Computed values

Task: estimate the r2SCAN result for Y3NiAl3Ge2 (P-62m).
Answer: mean Bader charge on yttrium atoms 1.57 e, mean Bader charge on nickel atoms -2.24 e, mean Bader charge on aluminum atoms 0.64 e and mean Bader charge on germanium atoms -2.19 e